Simulation summary

At the non-SCC DFTB (tight binding) level, SiO2 (Cc) (-4.5% uniaxial strain along [100], other dimensions held) shows an E(ε) − E(0) of 5.603 meV/atom and an applied uniaxial stress (σ > 0 for tension) of -2.885 GPa.